- TS2 for Ga–O cleavage in GaF2(H2O)-OGa(OH)2(H2O) (Ga2O3 cluster model) by HF + H3O⁺ in water, 3 further explicit waters, etchant at 1 mol/L, its parts already together, a path on which the metal first binds the new group; at this point: H transfer: B3LYP-D4/C-PCM distance between the central Ga and the leaving O 2.099 Å, magnitude of the imaginary vibrational frequency 502 cm⁻¹
- splitting of Hf(CH3O)(CH3)* into Hf(CH3)* + CH3O* on the mixed hafnium/nitrogen-terminated HfN(100) surface: RPBE//rev-vdW-DF2 (remark: this method puts whole depositions too far uphill) reaction energy for separately adsorbed reactants and products 0.91 eV
- BiSbTe3 (#10), I at the Te position (I_{Te}), ordered-alloy host, defect on the 2n position with 1 Sb and 2 Bi neighbours (mean distance 3.04 Å), pure elements as chemical-potential references, Δμ = 0: rev-vdW-DF2 with HSE06 band edges (remark: an unsure finite-size correction; not checked against measurements) formation energy with the Fermi level at midgap -0.03 eV, preferred defect charge q with the electron chemical potential at mid-gap 1 e
- bare Pd(111) surface, reaction NH3 → NH2* + H* (dissociative adsorption), slab model with a 1.05 nm² lateral cell: RPBE//r2SCAN+rVV10 (remark: r2SCAN+rVV10 missed its lab check on barriers; its electronic state is in doubt) surface reaction barrier from the adsorbed reactant, E_act 1.61 eV, apparent barrier referenced to separated reactants 1.17 eV, reverse activation barrier Ea(rev) 0.99 eV
- α-cristobalite SiO2(101) with 4.9 single silanols per nm², O atom (in C8H24N4O3Ta; bonded to 2 O) of the adsorbed product of the step O-Ta(NMe2)4* + O3 → O-Ta(NMe2)3(NMeCH2-OOOH)* (earlier: Ta(NMe2)5 binds at O-H and loses NMe2 as HNMe2), coverage 0.61 per nm²: r2SCAN on r2SCAN+rVV10 geometries (remark: the product may have lower forms) ground-state Bader charge of O -0.06 e
- In-Ga-O in the amorphous phase (In:Ga at. ratio 3:1), Ga atom (bonded to 5 O; 2.29 Å from the defect) at interstitial H (charge -1; as a hydroxyl; nearest metals Ga at 2.3 Å, Ga at 2.4 Å, In at 2.8 Å, In at 3.0 Å and In at 3.1 Å): r2SCAN (remark: not checked against measurements; a learned potential made the glass; it may ionize in a larger cell; metals trap two of the electrons, and in HSE06 such forms are almost never as stable as charge +1; without the cell's charged background, about 0.2 eV higher per unit of positive charge; with the core hole its sign may differ) initial-state gallium 1s core-electron binding energy minus its mean value in the film without defects -0.30 eV, initial-state gallium 1s core-electron binding energy minus that of the same atom without the defect 0.01 eV
- monoclinic gallium oxide, defect pair of S at the O position and a Ga vacancy (S_{O}–V_{Ga}), with the Ga site 4-coordinated by O (⟨d⟩ = 1.84 Å) and the O site 3-coordinated by Ga (⟨d⟩ = 1.91 Å), net spin moment 1 μ_B at q = -2, 0 μ_B at q = -3: DD-r2SCAN (remark: one charge is never the lowest (negative U); such values missed their lab check) Franck–Condon relaxation energy in charge state -2 after a vertical transition from charge state -3 1.03 eV, S (q = -2, from the q = -3 geometry) 26, accepting-mode phonon energy ħΩ for charge state -2, along the -2/-3 configuration coordinate 33 meV, Franck–Condon relaxation energy in charge state -3 after a vertical transition from charge state -2 1.03 eV, S (q = -3, from the q = -2 geometry) 26, accepting-mode phonon energy ħΩ for charge state -3, along the -2/-3 configuration coordinate 33 meV
- single Cd atom on free-standing ML 1H-MoTe2 with one empty Te column: RPBE on r2SCAN+rVV10 geometries (remark: the same calculation in r2SCAN+rVV10 missed its lab check; may not be converged) energy at the penetration transition state, referenced to the free atom 1.34 eV, relative energy of the pass-through transition state (zero: adatom on pristine sheet) 1.20 eV
- single O atom inserted into amorphous WN, average over simulation cells, zero-point energy not included: RPBE on rescaled r2SCAN geometries (remark: not checked against measurements; one hop may have a higher saddle; an unconverged hop may be higher; leaves out a cell with no converged saddle; for H in metallic glasses such barriers are mostly above the measured ones; a learned potential made the glass) diffusion activation energy 2.35 eV
- gas-phase ion-pair formation e⁻ + Sc(NMe2)2(OH) → Sc(NMe2)(OH)⁺ + NMe2⁻ + e⁻: CCSD(T)//ωB97X-D3(BJ) (remark: not checked against measurements) minimum energy thermochemically required for the reaction at 0 K 8.98 eV
- reaction Co(CO)(NO)(py)(g) + e⁻ → Co(CO)(NO)⁻(g) + C5H5N(g), py: pyridine: PBE0-D3(BJ)//ωB97X-D3(BJ) (remark: not checked against measurements) minimum energy thermochemically required for the reaction at 0 K -0.24 eV
- anatase TiO2 (I41/amd) doped with F on 1.56% of the O sites (9.1×10²⁰ cm⁻³), neutral dopants arranged periodically, fixed undoped r2SCAN cell, without spin-orbit interaction: r2SCAN (remark: the same calculation in HSE06 missed its lab check) free-carrier optical mass for light polarised along c (rigid-band host, equal electron concentration) 6.14 mₑ, optical effective mass for E ⊥ c (pure host, rigid bands, equal electron count) 0.615 mₑ
- monoclinic hafnium oxide (#14), defect pair of In at the Hf position and a H interstitial (In_{Hf}–H_{i}), charge -1, spin 1/2, about C1 symmetry, nucleus: Hf with 7 O at 2.04 to 2.26 Å, 5.65 Å from the atom with the most spin: HSE06 (remark: hardly checked against measurements for such a metal; this charge is never the stable one; the orbital term is left out, and may be large; the isotropic part lacks core polarization) smallest-magnitude principal value of the ¹⁷⁷Hf hyperfine tensor 15.7 MHz, ¹⁷⁷Hf principal hyperfine coupling constant (middle by magnitude) 16.7 MHz, largest-magnitude principal value of the ¹⁷⁷Hf hyperfine tensor 17.1 MHz
- Co monomer on Mo(110) with a quarter of the first-layer atoms replaced by Sb: r2SCAN+rVV10 (remark: not checked against measurements; the adatom is metastable, as it's lower once it enters or rearranges the surface; functionals disagree on its spin; the added element's arrangement is assumed) Ea for hopping along the fast-diffusion direction 0.825 eV
- AlN(0001), with OH on three in four of the top Al atoms and H2O on the rest, etch step *Al + *OH + HCl(g) → *Al-Cl + H2O(g) (HCl turning OH into H2O), 1.00 nm² cell: r2SCAN+rVV10 (remark: other bonds change too; the polar slab has an unscreened field; the saddle covers only a later part of the step; the saddle may be that of another motion; the surface is metastable, as it has a lower form) Al-Cl distance at the transition state (a bond that the reaction forms) 3.79 Å, O-H distance at the transition state (a bond that the reaction forms) 1.04 Å, scissile Cl–H bond length in the transition structure 1.80 Å, scissile O–Al bond length in the transition structure 1.82 Å
- In-Ga-O in the amorphous phase (In:Ga at. ratio 1:5), Ga atom (neighbours O at 1.83, 1.84, 1.99 and 2.26 Å; H at 1.57 Å; nearest metal In at 3.05 Å; 1.57 Å from the defect) at interstitial H (charge -1; as H on metal; nearest metals Ga at 1.6 Å, In at 2.1 Å, Ga at 3.0 Å, Ga at 3.0 Å and Ga at 3.3 Å): r2SCAN (remark: such values missed their lab check; a learned potential made the glass; usually not the lowest form at this charge; the sign means little, as η is near 1) C_Q (e²qQ/h) of ⁷¹Ga -24.7 MHz, EFG tensor asymmetry 0.93
- Ge vacancy near the SiO2/Si0.75Ge0.25(110) interface (Si0.75Ge0.25 strained to Si), at a depth of 2.9 Å in the Si0.75Ge0.25 from interface 1, with 1 Ge + 3 Si as nearest neighbors: TASK (remark: one site in one model; not converged with the cell's size; the same calculation in HSE06 missed its lab check) effective correlation energy U for defect charge q = -1 0.35 eV
- the reaction CH3C(O)2CHC(CH2)O* → CH3C(O)2CHC(CH)O* + H* on Rh(100): harmonic transition-state theory on r2SCAN+rVV10//rev-vdW-DF2 (remark: the same calculation in rev-vdW-DF2 missed its lab check on barriers) log10(kf/s⁻¹) at 200 °C 5.6, log10(kf/s⁻¹) at 300 °C 6.9, log10(kf/s⁻¹) at 400 °C 7.9, common logarithm of the rate constant of the back reaction in s⁻¹ per site, at 300 °C and unit coverages 7.9
- 2H-tungsten disulfide (#194), W vacancy (V_{W}), net magnetization 1 μB (q = -1), 2 μB (q = -2): HISS (remark: the spin is unsure; an unsure charge correction) ΔQ (-1/-2) 1.23 amu^½ Å, maximum ionic displacement between the -1 and -2 charge states 0.05 Å
- Si dangling bond with three C back-bonds where N replaces the Si, near a SiO2/4H-SiC(11-20) interface, 4H-SiC side, 0.8 Å from interface no. 2: HSE06 (remark: one site in one model; this method missed its lab check) E(+1/0) − EV in terms of the 4H-SiC valence band edge 0.99 eV
- amorphous In-Ga-Zn oxide (In:Ga:Zn = 1:4:1), O atom (bonded to 2 Ga and 1 Zn; 3.32 Å from the defect) at an O vacancy (charge +2; the missing O was bonded to 1 In, 1 Ga and 1 Zn; nearest metals Ga at 2.4 Å, Zn at 2.6 Å, In at 2.6 Å, Ga at 2.8 Å and Ga at 2.9 Å): LAK on r2SCAN geometries (remark: such values missed their lab check; a learned potential made the glass; the sign means little, as η is near 1) ¹⁷O quadrupolar coupling constant C_Q -5.10 MHz
- Ir(hfac)(CO)2* → Ir(CF3C(O)CC(CF3)O)(CO)2* + H* on Ir(211) at 7.7 CO per nm² precoverage, 1.82 nm² cell, hfac: hexafluoroacetylacetonate: harmonic transition-state theory on RPBE//rev-vdW-DF2 (remark: may be too fast, as any rise to the separated fragments isn't counted) log10 of the probability of reaction per impinging gas molecule at 300 °C, provided the layer does not block it -47.5
- V_O near the a-HfO2/a-Al2O3 interface, a-HfO2 side, 1.9 Å from interface 1, site with 3 Hf nearest neighbors: HSE06 (remark: one site in one model; a metastable level; this method missed its lab check; includes rebonding) vertical defect level above the valence band edge of amorphous HfO2, charge state 0 to -1 5.64 eV, Franck-Condon relaxation energy in charge state -1 after the vertical transition from 0 1.19 eV, vertical defect level above the valence band edge of amorphous HfO2, charge state -1 to 0 3.27 eV, Franck-Condon relaxation energy in charge state 0 after the vertical transition from -1 1.19 eV, ΔQ (0/-1) 19.2 amu^½ Å
- gas-phase dissociation MnCp(C2H4)(CO)2⁻ (in loosely held pieces) → MnCp(CO)2⁻ + C2H4: ωB97M-V//ωB97X-D3(BJ) (remark: not checked against measurements; the double hybrid and the other functionals disagree) dissociation energy at 0 K 0.16 eV
- zinc blende indium phosphide, defect pair of Se at the P position and a H interstitial (Se_{P}–H_{i}), global-minimum configuration found for each charge state: r2SCAN defect relaxation volume for q = 0 10.4 Å³, strain derivative of the formation energy in charge state 0 under tensile biaxial strain in the (001) plane -40 meV/%, dE_f/dε for uniaxial stress ∥ [110] (ε > 0 in tension, q = 0, min. over orientations) -21 meV/%, strain derivative of the defect formation energy for uniaxial stress along [110] (tensile strain positive), charge state 0, maximum over defect orientations -19 meV/%
- RuSi (ruthenium monosilicide) (#221), under (112)[-1-11] shear, all other stress components relaxed: r2SCAN stored elastic energy under 1.4% shear deformation 1.0 meV atom⁻¹, stored elastic energy under 3.5% shear deformation 6.2 meV atom⁻¹, stored elastic energy under 7% shear deformation 26.3 meV atom⁻¹, stored elastic energy under 10.5% shear deformation 60.8 meV atom⁻¹, stored elastic energy under 14% shear deformation 106.1 meV atom⁻¹
- Ni(CO)3* on Si-terminated NiSi2(111) precovered with 15.6 Si*/nm², slab area 1.15 × 10⁻¹⁴ cm² per cell: r2SCAN+rVV10//rev-vdW-DF2 (remark: the same calculation in rev-vdW-DF2 missed its lab check on clean surfaces; it binds differently on the clean surface) change in adsorption energy relative to the clean surface (positive = weaker binding) 0.20 eV
- the reaction Al(CH3CH(CH2)CH3)(Cp)* → Al(Cp)* + CH3CH(CH2)CH3* on Al-terminated Al3Ti(110): harmonic transition-state theory on RPBE//rev-vdW-DF2 (remark: no saddle, as the path falls straight to the products) log10(kf/s⁻¹) at 200 °C 10.9, log10(kf/s⁻¹) at 300 °C 11.2, log10(kf/s⁻¹) at 400 °C 11.4, common logarithm of the rate constant of the back reaction in s⁻¹ per site, at 300 °C and unit coverages 7.8
- ZnEt2 adsorbed on fluorinated MgO(111), with 13.1 bridging F per nm², molecular adsorbate, areal density 1.09 nm⁻²: r2SCAN+rVV10 d_min(H_ads···Mg_surf), nonbonded 3.22 Å
- rutile tin dioxide, N at the O position (N_{O}), total magnetization (μB): 1 for q = +4, 2 for q = +3, metastable minimum for q = +4: HSE06 (remark: it has rearranged away from the named sites; the same atoms are lower as another defect; one charge is never the lowest (negative U); an unsure charge correction; one vibration describes it poorly; such values missed their lab check) accepting-mode phonon energy ħΩ for charge state +4, along the +4/+3 configuration coordinate 67 meV, accepting-mode phonon energy ħΩ for charge state +3, along the +4/+3 configuration coordinate 32 meV
- the gas-phase protolysis Ti(NH2)CpCl2 + NH3 → Ti(NH2)2CpCl + HCl: ωB97M-V//ωB97X-D3(BJ) (remark: this method missed its lab check on activation energies) TS enthalpy at 298 K relative to separated reactants (singlet pathway, step 2 of 2) 62.0 kJ/mol
- gas-phase ligand exchange Cu(dmap)2 + Al(CH3)3 → Cu(dmap)(CH3) + Al(dmap)(CH3)2, dmap: 1-dimethylamino-2-propoxide: PW6B95-D3(BJ)//ωB97X-D3(BJ) (remark: not checked against measurements; the saddle lies below the separated products) H(TS) − H(separated reactants) at 298 K on the doublet (S = 1/2) surface -75.7 kJ/mol